DFT results

PBEsol gives cubic ScZrRuRh in F-43m a mean density of states in a window of roughly ±0.2 eV centred on EF of 0.360 states/eV per atom and an average Fermi velocity of 4.034 10⁵ m/s.
HISS predicts that PbSi4C in Imm2 has a mean density of states in a window of roughly ±0.2 eV centred on EF of 0.225 states/eV per atom.